Within transition-state theory on optB88-vdW//r²SCAN+rVV10, the reaction MoF6 → MoF5* + F* at a full inhibitor layer of acetylacetone (enol) (bound by Hacac → C5H7O2* + ½ H2; 3.4 per nm²) on bare TiN(100) slab (1.78 nm² supercell, gas pressure 10 Pa) (remark: not checked against measurements; a product has no bond to the surface, and might desorb; each molecule is taken to wait as the bound ion; from a constrained structure, not a true saddle; its electronic state is in doubt; the top may be a constrained point on the way into the layer; with estimated vibrations) is found to have a log10 of the back-reaction rate constant in s⁻¹ at 400 °C of -2.4.
Within transition-state theory on optB88-vdW//r²SCAN+rVV10, the reaction C3H4F3S* → C3H4F3* + S* at a full inhibitor layer of CF3C2H4SH (bound by CF3C2H4SH → C3H4SF3* + ½ H2; 6.1 per nm²) on pristine W(110) (slab cell with a surface area of 1.48 nm²) (remark: r2SCAN+rVV10 missed its lab check on layers' densities and losses; the products may lie far above their lowest places; the top and products are at different molecules of the layer; with estimated vibrations) is found to have a log10 of the back-reaction rate constant in s⁻¹ at 250 °C of 4.4.